Simulation summary

HfF4(100), top Hf atom (originally bonded to 6 F) carrying 3 NMe2 (the surface has 3 F fewer), 1.52 nm^2 surface supercell
functional: r2SCAN+rVV10
remark: a state may be metastable
Bader partial charge on the hafnium atom: 2.61 e
total ligand charge by Bader partitioning: -1.53 e
outward displacement of the Hf atom: 0.41 angstrom
smallest bond length linking the hafnium atom to the surface: 2.28 angstrom
Nb(Hf–surface), remaining: 4

a-HfO2 with an areal fluorine density of 6.7×10¹⁴ cm⁻², top Hf atom (originally bonded to 5 F and 1 O) carrying 2 py (py = pyridine), 1.19 nm^2 surface supercell
functional: r2SCAN+rVV10
remark: a state may be metastable; one patch of a glass that a learned potential made; the surface is metastable, as it has a lower form
Bader partial charge on the hafnium atom: 2.75 e
total ligand charge by Bader partitioning: 0.22 e
outward displacement of the Hf atom: 0.08 angstrom
smallest bond length linking the hafnium atom to the surface: 1.92 angstrom
Nb(Hf–surface), remaining: 5

HfF4(100) with one added HfF4 unit, added Hf atom (originally bonded to 6 F), 1.52 nm² cell
functional: r2SCAN+rVV10
Bader partial charge on the hafnium atom: 2.89 e
smallest bond length linking the hafnium atom to the surface: 2.07 angstrom

bare (-111) surface of monoclinic HfO2, top Hf atom (originally bonded to 6 O) carrying 1 OCH3 (the surface has 1 H on its O atoms), 1.31 nm^2 surface supercell
functional: r2SCAN+rVV10
Bader partial charge on the hafnium atom: 2.74 e
total ligand charge by Bader partitioning: -0.71 e
outward displacement of the Hf atom: -0.01 angstrom
smallest bond length linking the hafnium atom to the surface: 2.03 angstrom
Nb(Hf–surface), remaining: 6